Q: What does DFT (r2SCAN) give for the (010) surface of Pb4SnSe4Te (space group Cm) (4.3 Å film)?
A: The EA is 3.21 eV.

Task: estimate the hybrid DFT (HSE06) result for CsPb2Cl5(100) surface (space group Immm) (film 10.8 angstroms in thickness).
Answer: EA 2.62 eV

Task: estimate the OFR2 result for a neutral native La interstitial in LaPtSb (space group P63mc) (24-atom simulation cell).
Answer: DOS within ~0.4 eV of EF 0.432 states/eV per atom

Task: estimate the hybrid DFT (HSE06) result for a neutral N-site vacancy in Hf2AlN MAX phase (vs. pure elements, 32 atoms/cell) (remark: doubtful: it includes the strain energy of another functional's geometry).
Answer: ΔEf 4.49 eV

Q: What does DFT (LDA) give for MgLaGa2Al(100) surface (space group I-4m2) (film 4.3 angstroms in thickness)?
A: The WF is 3.64 eV.

Task: estimate the hybrid DFT (HSE06) result for MnNiF6 (space group R-3).
Answer: maximum site-projected spin moment 2.728 Bohr magnetons

Q: What does r2SCAN+rVV10 give for Pt3B2 (space group R-3c)?
A: The DOS within ~0.4 eV of EF is 0.135 states/eV per atom.

Task: estimate the DD-RSH-CAM result for In on the Mn site in ScMnF5 (space group C2/c) (on 1 of 4 sublattice sites) (remark: doubtful).
Answer: calculated largest Eg near the Fermi energy 4.008 eV

Q: What does EV93 give for a sheet of LaHBr2 (space group P63/mmc) (3 layers)?
A: The E_vac − E_VBM is 6.88 eV.

Task: estimate the DFT (LDA) result for a neutral Zn vacancy (site 1 of 2) in MgSnZn2O4 (space group Cm) (32-atom cell, from the pure elements) (remark: doubtful: it includes the strain energy of another functional's geometry).
Answer: ΔEf 1.94 eV

Q: What does r2SCAN+D3(BJ)-ATM give for a neutral H interstitial in La2Y3LuO9 (space group P3m1) (45-atom cell, from the pure elements) (remark: doubtful: it includes the strain energy of another functional's geometry)?
A: The ΔEf is 2.16 eV.

Q: What does hybrid DFT (HSE06) give for BaMgZn2 (space group R-3m)?
A: The heat of formation is -0.14 eV/atom.

Q: What does mBEEF give for Sb on the vanadium site in VWMoMn (space group F-43m) (on 1 of 8 sublattice sites) (remark: doubtful: the moment doesn't fit the electron count, so bands are partly filled on this k-mesh)?
A: The total magnetic moment per cell is 6.864 Bohr magnetons and the maximum site-projected spin moment is 2.912 Bohr magnetons.

Q: What does r2SCAN+rVV10 give for the (110) surface of IrNiSi (space group F-43m) (11.5 Å film)?
A: The DOS within ~0.2 eV of EF is 0.545 states/eV per atom.

Task: estimate the HISS result for MnNi3(0001) surface (space group P63/mmc) (film 4.0 angstroms in thickness).
Answer: calculated E_gap 0.00 eV
Experimentally, bulk MnNi3 (ordered fcc, Pm-3m) has a band gap of 0 eV (metallic, no gap).

Task: estimate the hybrid DFT (HSE06) result for the (100) surface of Ga3Al2P5 (space group C2) (12.9 Å film).
Answer: surface energy γ 1.40 J m⁻²

Q: What does DFT (r2SCAN) give for MnRh5In4 (space group P4/mmm)?
A: The cell volume per atom is 16.0 Å3/atom.

Q: What does DFT (r2SCAN) give for Ti3Nb2Ru5(101) surface (space group P4/mmm) (film 6.0 angstroms in thickness)?
A: The average nearest-neighbour interatomic distance is 2.531 Å, the film thickness (nucleus to nucleus) is 5.248 Å and the separation of the closest pair of atoms is 2.425 Å.

Task: estimate the hybrid DFT (HSE06) result for Cs on the K site in cubic K2MnF6 (on 1 of 8 sublattice sites).
Answer: ΔE_sub 0.10 eV

Task: estimate the hybrid DFT (HSE06) result for Al2O3(10-10) surface (space group P63/mmc) (film 10.5 angstroms in thickness).
Answer: surface energy γ 1.57 J m⁻²
In experiments on Al2O3 (phase not stated), the mean surface energy is 0.905 J/m² (polycrystal).

Q: What does PET-OMat-S (machine-learned potential) give for MgHg2S3 (space group Cmc21)?
A: The heat of formation is -0.55 eV/atom.

Q: What does SevenNet-l3i5 (machine-learned potential) give for Al4ZrTi2O12 (space group R-3)?
A: The θD from the mean sound velocity is 768.5 K.

Q: What does DFT (LDA) give for Al4N2PAs(11-20) surface (space group P3m1) (film 7.0 angstroms in thickness)?
A: The calculated E_gap is 1.41 eV.

Q: What does r2SCAN-L give for BaSrCaAg3O6 (space group Cm)?
A: The calculated E_gap is 0.00 eV.

Q: What does DFT (r2SCAN) give for MgCd4S3Se2 (space group Cm)?
A: The effective mass of electrons is 0.16 m0.

Task: estimate the DFT (r2SCAN) result for CaAgAuGeS4 (space group C2).
Answer: effective mass of electrons 0.32 m0

Q: What does evGW0@r2SCAN give for SnGeSiC7 (space group Cm)?
A: The calculated E_gap is 0.79 eV.

Task: estimate the BEEF-vdW result for NiSiO3(001) surface (space group C2/c) (film 7.3 angstroms in thickness) (remark: doubtful: the cells may differ in a second way, such as a distortion that only some of them made, so their differences needn't come from the stated change).
Answer: E_vac − E_VBM 6.30 eV

Task: estimate the PET-OMat-S (machine-learned potential) result for LaPtGeSi (space group P21/m) (remark: without LO-TO splitting).
Answer: ω_max(Γ) 326 1/cm

Q: What does DFT (r2SCAN) give for N on the O site (next to 2 Ge) in Ba2CuGe2O7 (space group P-421m) (on 1 of 28 sublattice sites)?
A: The a is 8.508 Å, the c-axis lattice parameter is 5.447 Å, the mean dopant-site bond length (CN = 2) is 1.828 Å and the change in average atomic volume is 0.394 %.

Q: What does DFT (r2SCAN) give for Ge on the Si site in La2RhSi3 (space group P6/mmm) (on 1 of 12 sublattice sites)?
A: The a is 8.312 Å, the c-axis lattice parameter is 4.368 Å, the mean dopant-site bond length (CN = 3) is 2.455 Å and the change in average atomic volume is 0.436 %.

Q: What does DFT (PBEsol) give for MgBeSi2P4 (space group I-4)?
A: The K0 is 86 GPa.